First-principles data

[PBE0] orthorhombic Ga2Se2SrTe2 (space group Cccm), cell parameters taken from BaGa2Se2Te2: theoretical direct band gap = 2.670 eV
[DFT (PBEsol)] orthorhombic AlInS2 (space group Pnma): CBM effective mass = 0.24 m0
[RPA@r2SCAN] tetragonal AlPRu2 (space group P4/mmm): formation energy from the elements = -0.55 eV/atom
[LDA (VWN)] trigonal Al2BaCaHg2 (space group P-3m1): DOS near EF (about ±0.2 eV) = 0.430 states/eV per atom